RhO2/InAlP2(110) contact; r2SCAN with HSE06 band edges (remark: this method failed its lab check); electron barrier: 1.68 eV; hole barrier: 0.55 eV
HfC on Si(111); r²SCAN; interface energy: 1.00 J/m²
CaCd2As2(0001) [P-3m1] deposited on MgB4(100) [Pnma]; r2SCAN+rVV10; work of separation: 1.15 J/m²; shortest distance across: 2.63 Å
P-4m2 AlInP2(112) [zincblende (110)] on R-3m RbTbSe2(10-11); r2SCAN+rVV10 with HSE06 band edges (remark: 4f levels left out); valence offset (film less substrate): 0.42 eV; conduction offset (film less substrate): 0.06 eV
Pt3Si on 4H-SiC(000-1); r2SCAN with HSE06 band edges (remark: this method failed its lab check); electron barrier: 1.30 eV; hole barrier: 1.84 eV
InP/MgS0.625Se0.375 on InP(110); HSE06 + spin-orbit coupling (remark: this method failed a lab check: barrier for electrons); electron barrier from the first layer into the second: 0.750 eV
Al0.875Ga0.125As0.0625Sb0.9375/GaAs0.1875Sb0.8125 on InAs(001); HSE06 + spin-orbit coupling; electron barrier from the first layer into the second: -0.623 eV; hole barrier from the first layer into the second: -0.362 eV; computed first layer's gap: 1.406 eV; computed second layer's gap: 0.422 eV
C2/c SnNb2O6(100) on Fd-3m C(110); r2SCAN+rVV10; shortest distance across: 2.23 Å
F-43m GaSb(110) on Pnma SrTa2O6(001); r2SCAN+rVV10 with HSE06 band edges; valence offset (film less substrate): 4.25 eV; conduction offset (film less substrate): 0.06 eV
crystalline Ti3ZrC4/a-Al2O3 gate stack, with 4.5 O/nm² at the interface; r²SCAN (remark: a learned potential made the glass); work function of the parted electrode: 4.556 eV
SrGe/4H-SiC(000-1) contact; r2SCAN with HSE06 band edges (remark: this method failed its lab check); electron barrier: 2.73 eV; hole barrier: 0.41 eV
AgScO2(0001) [R-3m]/BN(0001) [P6_3/mmc] heterojunction; r2SCAN+rVV10 with HSE06 band edges; valence offset (film less substrate): 2.39 eV; conduction offset (film less substrate): 0.40 eV
Au/c-BN(110) contact; r2SCAN with HSE06 band edges (remark: this method failed its lab check); electron barrier: 2.54 eV; hole barrier: 3.24 eV
Os3Ni/a-HfO2 gate stack; r²SCAN (remark: a learned potential made the glass); work function of the parted electrode: 4.712 eV; unrelaxed work of separation: 2.167 J/m²
IrO2(100) [P4_2/mnm]/BaSrTi2O6(100) [I4mm] [perovskite (110)] interface; r2SCAN+rVV10 with HSE06 band edges (remark: this method failed a lab check: a barrier's change between two metals on one substrate); electron barrier: 0.87 eV; hole barrier: 2.44 eV
Ga in place of Si at the interface of TiSi(111) on Si(001), 1.12×10¹⁴ per cm²; HSE (remark: an idealized interface; the same calculation in r2SCAN failed its lab check); energy relative to the main interface site (in place of Si, in the interior of Si): 1.13 eV; energy relative to the main interface site (in place of Si, in the third atomic layer of Si): 0.42 eV; energy relative to the main interface site (in place of Si, in the first atomic layer of Si): 0.00 eV; energy relative to the main interface site (in place of Si, in the interior of TiSi): 0.77 eV